{"formula": "NbN", "sg": "P-6m2", "case": "Fe on Nb's site, rich limits set by the pure elements or spontaneous vacancies, ignoring other compounds", "xc": "RPBE on r²SCAN geometries", "remark": "not checked against measurements", "dissolution energy of Fe from bulk Fe (Nb-rich) [eV]": 2.56, "dissolution energy of Fe from bulk Fe (N-rich) [eV]": 0.65}
{"formula": "HfSiO4", "sg": "I41/amd", "case": "Co on Hf's site, charge 0, spin 5/2, about Cs symmetry, nucleus: Co with 6 O at 1.98 to 2.12 Å, part of the defect and with the most spin", "xc": "DD-PBE0 on HSE06 geometries", "remark": "transition-metal guests' couplings missed their lab check; the orbital term is left out, and may be large", "one-third of the trace of the ⁵⁹Co hyperfine tensor [MHz]": -145, "anisotropic ⁵⁹Co hyperfine parameter b (A∥ = a + 2b) [MHz]": 35.0}
{"formula": "clean Ru(0001)", "case": "band of the bend of NH bonded to N and two Ru (the higher in wavenumber of 2 such; one mode per cell) at the reacting site after the step N2H4 → NHNH2* + H* (N2H4 dissociates at a bond to H), A_cell = 1.0 nm²", "xc": "r²SCAN+rVV10", "remark": "not checked against measurements; the product may have lower forms", "absolute IR intensity A per cell (E-field perpendicular to the surface) [km/mol]": 0.0}
{"formula": "interstitial H atom near the interface of HfO2 with GaN(0001)", "case": "1.1 Å into the amorphous HfO2 from interface 1, the Ga face, (0001), of GaN against HfO2, bonded to 1 O at charge +1, bonded to 1 Ga + 1 Hf at charge -1", "xc": "TASK", "remark": "one site in one model; a metastable level in HSE06; the H stays a proton, with its electrons on the stack's own atoms; its depth differs with its charge; the same calculation in HSE06 missed its lab check", "Fermi level position above the GaN VBM where the stable charge state changes between 0 and -1 [eV]": 0.83}
{"formula": "interstitial hydrogen in amorphous In2O3", "case": "N = 180 atoms, sample 7", "xc": "HISS + transition-state theory with r²SCAN prefactors", "remark": "a learned potential made the glass; the activation energy is too high, to judge by measurements", "defect diffusivity at 100 °C in charge state +1, as log10(D in cm²/s)": -17.1, "defect diffusivity at 200 °C in charge state +1, as log10(D in cm²/s)": -14.0, "defect diffusivity at 300 °C in charge state +1, as log10(D in cm²/s)": -12.0}
{"formula": "SiClF2* dissociation to SiF2* + Cl* on the Ti5Si3(0001) surface exposing both Si and Ti", "xc": "RPBE//rev-vdW-DF2", "remark": "not checked against measurements; the program warned about an electronic state", "ΔEr (each adsorbed species calculated separately) [eV]": -0.95}
{"formula": "amorphous phase of Al3O3N", "case": "one N2 molecule, at one cell's bottleneck, in a ring of 6 Al, 1 N and 5 O atoms, centred 0.91 Å from the nearest atom of the undisturbed glass, closest contact N to Al 2.17 Å", "xc": "rev-vdW-DF2 on r²SCAN+rVV10 geometries", "remark": "not checked against measurements; a learned potential made the glass; bonds of the glass change; for the intact gas, which may also react with the glass", "activation energy for permeation, from the gas phase to the top of the easiest path through the glass [eV]": 4.94, "Ea for diffusion (highest transition state on the easiest route through the glass vs. the most stable site) [eV]": 3.09}
{"formula": "ordered Ga0.5Al0.5Sb", "sg": "P-4m2", "case": "platinum substitutional on gallium, ordered phase of the alloy", "xc": "hybrid DFT (HSE06)", "remark": "a lower state may be missing", "ZPL (e⁻ capture at q = 0) [eV]": 0.62, "lattice relaxation energy for electron capture by the 0 charge state [eV]": 0.12, "mean energy of the phonons coupled to electron capture by a center of charge 0 [meV]": 20, "lower bound on the Huang–Rhys factor S for electron capture in charge state 0": 5.9, "classical barrier height Eb for radiationless electron capture at defect charge 0 [eV]": 0.53, "Eem (radiative e⁻ capture, initial charge 0) [eV]": 0.50}